Computed values

We ran DFT-HSE06 on Os on the Al site in α-Al2O3 (charge +1, spin 1, about C1 symmetry, nucleus: O with 3 Al at 1.85 to 2.00 Å and 1 Os at 1.98 Å, 1.98 Å from the atom with the most spin) (remark: not fully relaxed) and found that its net p spin on the atom (in its PAW sphere) is 0.041 electrons.
When the band of the antisymmetric Ga-C stretch of CH2 bonded to C and Ga (one mode per cell) at the reacting site after the step O-H* + GaEt3 → O-GaEt2* + C2H6 on hydroxylated monoclinic HfO2(-111), with 2.3 terminal OH and 2.3 bridging OH per nm² (1.3 nm² cell) is calculated with rev-vdW-DF2 (remark: not checked against measurements; the product may have lower forms), the infrared intensity (per cell, field normal to the surface) is 2.9 km/mol.
We ran ωB97X-D3(BJ) on the metathesis reaction NbF5 + GeH4 → NbHF4 + GeH3F in the gas phase and found that its activation entropy at 298 K and 1 bar (from separated reactants, singlet path) is -132.3 J/(mol K) and its zero-point contribution to the activation enthalpy (from separated reactants, singlet path) is 6.1 kJ/mol.
When the reaction AlH3(N(CH3)3)* → AlH2(N(CH3)3)* + H* on Ru(0001) precovered with 1.3 hfac per nm² (1.59 nm² cell, hfac: hexafluoroacetylacetonate) is calculated with optB88-vdW//rev-vdW-DF2 (remark: the same calculation in rev-vdW-DF2 missed its lab check on clean surfaces' barriers), the energy of the transition state relative to the gas-phase reactant is -4.44 eV.
When a single Fe adatom at a close-packed step of V(110) is calculated with transition-state theory on PBEsol (remark: the same calculation in r2SCAN+rVV10 missed its lab check on barriers; the adatom is metastable, as it's lower once it enters or rearranges the surface; functionals disagree on its spin; the prefactor is assumed, and may be tenfold off), the rate per path of descending the step by exchange (25 °C) is 3.9e+09 s⁻¹, the rate per path of descending the step by exchange (100 °C) is 1.5e+10 s⁻¹, the rate per path of descending the step by exchange (250 °C) is 7.2e+10 s⁻¹ and the rate per path of descending the step by exchange (400 °C) is 1.7e+11 s⁻¹.
When vacancy-mediated Bi diffusion in IrSi in Pnma, #62 (at a Si lattice site with a paired Si vacancy, cell axes ordered b < a < c) is calculated with DFT-r2SCAN (remark: not checked against measurements), the solute-vacancy binding energy (positive if they attract) is 0.71 eV.
We ran DFT-r2SCAN on an O atom (bonded to 3 In and 1 Zn; 2.94 Å from the defect) at an O vacancy (charge +2; the missing O was bonded to 3 In and 2 Zn; nearest metals In at 2.3 Å, Zn at 2.5 Å, In at 2.5 Å, Zn at 2.5 Å and In at 2.6 Å) in amorphous In-Ga-Zn oxide (In:Ga:Zn = 4:1:1) (remark: such values missed their lab check; a learned potential made the glass; includes a lasting rearrangement of the glass) and found that its quadrupole coupling C_Q of ¹⁷O is -2.39 MHz and its field-gradient asymmetry η is 0.20.
We ran HSE06 on r2SCAN geometries on a Zn atom (bonded to 4 O; 3.07 Å from the defect) at interstitial H (charge +1; as a hydroxyl; nearest metals Zn at 2.5 Å, Zn at 2.6 Å, Zn at 2.6 Å, Zn at 2.7 Å and Zn at 2.9 Å) in amorphous In-Zn-O with In:Zn = 1:2 (remark: such values missed their lab check; a learned potential made the glass) and found that its quadrupole coupling C_Q of ⁶⁷Zn is 14.2 MHz.
We ran PBEsol ΔSCF on r2SCAN+rVV10 geometries on a Sb atom (in C6H18ClSb2Si2; bonded to 2 Si and Sb) of the adsorbed product of the step O-SbCl2* + Sb(SiMe3)3 → O-SbCl(Sb(SiMe3)2)* + SiMe3Cl (earlier: SbCl3 binds at O-H and loses Cl as HCl) on α-cristobalite SiO2(101) with 4.9 single silanols per nm² (coverage 0.61 per nm²) (remark: its lab check passed, but had no case like this; its calibration, in a metal, may not carry over; the product may have lower forms; less sure, as electrons probably drifted into a level that the hole pulls down) and found that its core-level Sb 3d5/2 binding energy (from the vacuum level of the adsorbate-free surface, calibrated to one measured line) is 533.32 eV.
When the fluorine adatom defect on an unsupported 2H-WS2 monolayer with 4% in-plane biaxial tensile strain is calculated with DFT-HSE06 (remark: such sites, shapes and spins missed their lab check), the net spin moment (charge +1) is 0.0 μB, the distance from the F atom to its nearest neighbour, S (charge +1) is 1.58 Å, the height of the F atom above the sheet's outer atomic plane (charge +1) is 1.37 Å, the Bader charge of the F atom (charge +1) is -0.68 e, the net spin moment (charge 0) is 1 μB and the distance from the F atom to its nearest neighbour, S (charge 0) is 1.84 Å.
When S trapped at a vacancy of Al in NbAl3 in I4/mmm (the lowest of the inequivalent Al sites, S next to 4 Nb and 8 Al, including the vacancy's formation, S taken from H2S with release of H2, removed Al referred to the pure element) is calculated with RPBE on rescaled r2SCAN geometries (remark: not checked against measurements), the solution energy (without zero-point energy) is 2.18 eV and the solution energy (with zero-point energy from r2SCAN) is 2.09 eV.
When an Al atom (bonded to 1 F at 1.67 Å and 3 N at 1.86 to 1.89 Å; bonded to the added F; 0.9 Å into the Al0.25Ga0.75N from the interface at the metal face (0001) of Al0.25Ga0.75N) at a Ga dangling bond (backed by three N) with added F (charge 0; at the interface at the metal face (0001) of Al0.25Ga0.75N) in a stack of SiO2 on the polar faces of Al0.25Ga0.75N is calculated with HSE06 ΔSCF (remark: atoms' shifts narrowly missed their lab check; one small model of the interface; the passivant doesn't stay bonded at the defect; the defect has rebonded away from its first site; the frozen core made Al's shifts 12% off in test molecules), the core-level Al 2p binding-energy shift (relative to the mean line inside the Al0.25Ga0.75N without the defect) is -0.41 eV.
When the 12 O atoms (those within 4 Å of the defect) at an O vacancy (charge +2; the missing O was bonded to 1 In and 2 Ga; nearest metals Ga at 1.7 Å, Ga at 2.3 Å, In at 2.5 Å, Ga at 3.0 Å and Ga at 3.2 Å) in amorphous In-Ga-O with In:Ga = 1:5 is calculated with DFT-r2SCAN (remark: not checked against measurements; a learned potential made the glass; without the cell's charged background, about 0.2 eV higher per unit of positive charge), the mean initial-state O 1s binding-energy shift (relative to the same atoms without the defect) is 0.11 eV.
When the ligand transfer F* + Hacac → acac* + HF, which hands acac to the added Hf atom (originally bonded to 6 F) on HfF4(100) surface with one added formula unit of HfF4 (1.52 nm² supercell) is calculated with rev-vdW-DF2//r2SCAN+rVV10 (remark: not checked against measurements), the adsorption energy before reaction (negative if bound) is -1.68 eV, the reaction energy (from the separated reactants to the separated products) is -0.68 eV, the reaction energy (from the separated reactants to the adsorbed products, before desorption) is -1.10 eV, the desorption energy of the gaseous product is 0.41 eV and the reaction energy (from the separated reactants to the separated products, in the surface's lowest form found) is -0.96 eV.
We ran TASK on r2SCAN+rVV10 geometries on a shorted capacitor of polar (Pca21) Hf0.5Zr0.5O2 (001) between Ti-ended TiN(111) electrodes (8 cation planes thick, ordered alloy, rock-salt TiN strained to fit the film, abrupt single-domain model, polarization counted from cubic fluorite, with Mo in place of the metal of the electrode's first plane at its top interface) (remark: not checked against measurements; such voltages were far off in lab checks, mostly with the wrong sign) and found that its built-in voltage (top electron barrier minus bottom, at zero displacement field) is 1.11 V.
When Hf on Y's site in cubic Y2O3 in Ia-3 (on the Y site with 6 O neighbours at a mean 2.28 Å, net spin 0 μB at charge +1 and 1 μB at charge 0, in a metastable form at charge +1) is calculated with DFT-HSE06 (remark: from an extrapolated curve; such values missed their lab check), the relaxation energy (charge 0, from the geometry of charge +1) is 1.29 eV and the Huang Rhys factor (charge 0, from the geometry of charge +1) is 35.
We ran harmonic transition-state theory on RPBE//rev-vdW-DF2 on the reaction CO* → C* + O* on Al-terminated RuAl(100) precovered with 11.2 CO per nm² (supercell area of 1.07 nm²) (remark: an adsorbed state may be short-lived; the layer rearranges into a higher form than its reference, and a lower one may exist; the surface itself rearranges) and found that its log10 of the backward rate constant in s⁻¹ (300 °C, per site at unit coverages) is -0.9.
We ran DFT-HSE06 on Li on the Zn site complexed with Zn on the Ga site in InGaZnO4 in P2/m, #10 (Ga and Zn ordered in rows, charge -1, spin 1/2, about C1 symmetry, nucleus: O with 1 Li at 1.95 Å and 3 In at 2.12 to 2.14 Å, 2.81 Å from the atom with the most spin) and found that its principal ¹⁷O hyperfine value (smallest in size) is -2.24 MHz, its principal ¹⁷O hyperfine value (middle in size) is -2.43 MHz, its principal ¹⁷O hyperfine value (largest in size) is -18.4 MHz and its core-polarization part of the isotropic ¹⁷O hyperfine coupling is 4.26 MHz.
When tantalum atoms randomly occupying aluminum lattice sites in NiAl in Pm-3m, #221 (11.8 per 100 lattice sites, i.e. 24% of the Al sublattice, ferromagnetic initialization, static lattice, directionally averaged, two-current model) is calculated with PBEsol + Kubo-Greenwood (remark: spin mixing could raise it), the residual resistivity is 108 μΩ cm and the residual resistivity per defect concentration is 9.2 μΩ cm per % of sites.
When Ge on the Ga site complexed with Li on the Ga site in hexagonal GaN (total magnetization (μB): 1 for q = 0, 0 for q = -1) is calculated with DFT-HSE06 (remark: such energies were too low in their lab check), the vertical emission energy if radiative (electron capture at charge 0) is 1.60 eV, the vertical photoionization energy (electron release from charge -1) is 3.00 eV, the vertical emission energy if radiative (hole capture at charge -1) is 0.22 eV and the vertical photoionization energy (hole release from charge 0) is 1.61 eV.
When the reaction Ti(N(CH3)2)3(Cp)* → Ti(N(CH3)2)3* + (Cp)* on Si-terminated C54-TiSi2(111) precovered with 17.6 Ti per nm² (supercell area of 1.82 nm²) is calculated with harmonic transition-state theory on rev-vdW-DF2 (remark: this method missed its lab check on clean surfaces' barriers; the program warned about an electronic state; an adsorbed state may be short-lived; may be too fast, as any rise to the separated fragments isn't counted), the log10 of the forward rate constant in s⁻¹ (200 °C) is 12.2, the log10 of the forward rate constant in s⁻¹ (300 °C) is 12.3 and the log10 of the forward rate constant in s⁻¹ (400 °C) is 12.4.
When the etch step (*AsH)(*F)GaF2 → the surface without it + GaF3(g) (GaF3 leaving; once the site has reacted with 3 HF) on bare GaAs(110) (1.35 nm² cell) is calculated with r2SCAN+rVV10 (remark: its k-points omit Γ, so the gap may be too wide), the highest occupied level of the slab (before the step, relative to vacuum) is -6.05 eV, the lowest unoccupied level of the slab (before the step, relative to vacuum) is -4.33 eV, the highest occupied level of the slab (after the step, with any gaseous product gone, relative to vacuum) is -5.25 eV and the lowest unoccupied level of the slab (after the step, with any gaseous product gone, relative to vacuum) is -3.56 eV.
When Hf on the Al site complexed with a vacancy on the Al sublattice in wurtzite AlN (charge -1, spin 1/2, about C1 symmetry, nucleus: Al with 4 N at 1.87 to 1.89 Å, 1.89 Å from the atom with the most spin) is calculated with DD-PBE0 on HSE06 geometries, the net spin on the atom (in its Voronoi cell) is 0.003 electrons.
When the etch step (*N)(*O)2Si(OH) + H2O(g) → (*O)2Si(OH)2 + *NH (H2O breaking the Si-N back bond) on amorphous Si2N2O terminated with 1.7 NH2, 3.4 OH and 3.4 NH groups per nm² (Si site with initial Si-O bond lengths of 1.62, 1.63 and 1.63 Å and Si-N of 1.71 Å, cleavage of the 1.71 Å bond, 1.18 nm² surface cell) is calculated with transition-state theory on RPBE//r2SCAN+rVV10 (remark: r2SCAN+rVV10 missed its lab check on barriers; a higher saddle may lie on the way; its edge-sharing tetrahedra may be unusually reactive; one patch of a glass that a learned potential made; one site of one small amorphous model; the surface is metastable, as it has a lower form), the log10 of the rate of crossing the barrier in s⁻¹ (from the gas at 1 Torr, per free site, 250 °C) is -10.1, the log10 of the rate of crossing the barrier in s⁻¹ (from the gas at 1 Torr, per free site, 600 °C) is -5.2, the log10 of the rate constant of crossing the barrier in s⁻¹ (from the adsorbed state, 25 °C) is -13.3, the log10 of the rate constant of crossing the barrier in s⁻¹ (from the adsorbed state, 250 °C) is -2.0 and the log10 of the rate constant of crossing the barrier in s⁻¹ (from the adsorbed state, 600 °C) is 4.0.
When a regular Sn-O bond near the interface of amorphous SiO2 on rutile SnO2(101) (0.8 Å into the rutile SnO2 from interface 1, total charge 0, reaction: Sn-O + H2 → Sn-H + H-O) is calculated with r2SCAN + harmonic transition-state theory (remark: one path at one site in one model; the bonds that change differ from those named; only H's modes are counted; no tunnelling; not checked against measurements), the kinetic isotope effect on the forward rate, hydrogen over deuterium (at 125 °C) is 3.2, the kinetic isotope effect on the forward rate, hydrogen over deuterium (at 400 °C) is 2.4, the kinetic isotope effect on the reverse rate, hydrogen over deuterium (at 125 °C) is 2.9 and the kinetic isotope effect on the reverse rate, hydrogen over deuterium (at 400 °C) is 2.0.
When N on the O site complexed with Si on the La site in hexagonal La2O3 in P-3m1, #164 (charge +3, spin 1/2, on the O site with 4 La at a mean 2.39 Å, about C1 symmetry, nucleus: Si with 3 O at 1.63 to 1.64 Å and 1 N at 1.82 Å, part of the defect, 1.82 Å from the atom with the most spin) is calculated with PBEsol on HSE06 geometries, the net spin on the atom (in its Voronoi cell) is 0.008 electrons.
When the reaction AlI3* → AlI2* + I* on Al-terminated Al3Ti(110) precovered with 8.6 Br per nm² (1.4 nm² cell) is calculated with harmonic transition-state theory on r2SCAN+rVV10//rev-vdW-DF2 (remark: the same calculation in rev-vdW-DF2 missed its lab check on clean surfaces' barriers; the layer has a lower arrangement that the search missed; the surface itself rearranges; counts from the reactant's rearranged layer; the top may be too high, as its layer is in a higher form than the reactant's; may include a further rebuilding of the surface; may be too fast, as any rise to the separated fragments isn't counted), the log10 of the reaction probability per collision from the gas (300 °C, if the layer doesn't block it) is -11.4.
We ran DFT-HSE06 on Be on the Ga site complexed with Zn on the Ga site in monoclinic Ga2O3 (minimum-energy configuration at every charge state) (remark: the supercell may bias an open shell's anisotropy; not checked against measurements) and found that its transition level above the valence band top at a hydrostatic volume change of -1.5% (0/-1) is 1.366 eV, its transition level above the valence band top at a hydrostatic volume change of +1.5% (0/-1) is 1.506 eV, its transition level above the valence band top at -2% biaxial strain in the (001) plane (0/-1) is 1.256 eV, its transition level above the valence band top at +2% biaxial strain in the (001) plane (0/-1) is 1.566 eV, its transition level above the valence band top at -1% strain under uniaxial stress along [100] (0/-1) is 1.412 eV and its transition level above the valence band top at +1% strain under uniaxial stress along [100] (0/-1) is 1.464 eV.
We ran HSE06//r2SCAN+rVV10 on the removal of one surface atom as GeF2(g) on mixed H/F-terminated Ge(100)-(2×1), made from the one-H-per-dimer-atom surface by replacing 4.7 H per nm² with F (1.28 nm² supercell) (remark: not checked against measurements; an upper bound) and found that its removal energy (at the easiest site found, with any ligands taken from the surface) is 2.82 eV.
We ran DFT-PBEsol on Mg_3 on Si(111) terminated with 1 ML CH3, counted as one CH3 per top Si atom (most stable structure located, not reacted with the substrate) (remark: the same calculation in r2SCAN+rVV10 missed its lab check) and found that its binding energy per atom against isolated adatoms (positive if bound) is 0.25 eV, its energy to detach one atom as an isolated adatom is 0.55 eV, its energy per atom relative to the bulk metal is 1.42 eV and its binding energy per atom against free atoms (positive if bound) is 0.30 eV.
We ran r2SCAN-D4//ωB97X-D3(BJ) on the reactant complex of the gas-phase oxidative addition Rh(hfac)(CO) + CH3CH2I → Rh(C2H5)(hfac)I(CO) (singlet; hfac: hexafluoroacetylacetonate) (remark: not checked against measurements) and found that its enthalpy at 298 K relative to the separated reactants is -142.8 kJ/mol.
When a Zn atom (bonded to 4 O; 3.16 Å from the defect) at interstitial H (charge -1; as H on metal; nearest metals Ga at 1.6 Å, Zn at 2.1 Å, In at 2.8 Å, Zn at 3.0 Å and Zn at 3.2 Å) in amorphous In-Ga-Zn oxide (In:Ga:Zn = 1:2:1) is calculated with DFT-r2SCAN (remark: not checked against measurements; a learned potential made the glass; usually not the lowest form at this charge; without the cell's charged background, about 0.2 eV higher per unit of positive charge; with the core hole its sign may differ), the initial-state Zn 1s binding-energy shift (relative to its element's mean in the defect-free film) is -0.02 eV and the initial-state Zn 1s binding-energy shift (relative to the same atom without the defect) is -0.13 eV.